DFT results

Q: What does DFT (r2SCAN) give for Ti6MoIn5 (C2/m)?
A: The shortest Ti–Mo distance is 2.80 Å, the shortest Ti–Ti distance is 2.85 Å, the shortest Ti–In distance is 2.87 Å and the shortest In–In distance is 2.97 Å.

Task: estimate the DFT (r2SCAN) result for Bi12AlO20 (I23).
Answer: electric field gradient V_zz at Bi -63.7 ×10²¹ V/m², Bi quadrupolar asymmetry parameter η_Q 0.14, modulus of the bismuth nuclear quadrupole coupling e²Qq/h 650 MHz, highest-frequency Bi NQR line 108 MHz and electric field gradient V_zz at Al 0.00 ×10²¹ V/m²